{"compound": "Sn3Ge2SiN8", "space_group": "Pm", "system": "+1.5% uniaxial strain along [100], other dimensions held", "method": "SevenNet-l3i5 (machine-learned potential)", "strain energy Es [meV per atom]": 1.330, "applied uniaxial stress (σ > 0 for tension) [GPa]": 1.998}